First-principles data

crystal	space group	system	functional	remark	maximum PM-phase persistent d-shell moment [Bohr magnetons]	largest unscreened (instantaneous) d-shell local moment [Bohr magnetons]
manganese niobium sulfide MnNb2S6	#12	nanosheet, layer count 1	PBEsol+DMFT	not the ground state	3.202	3.414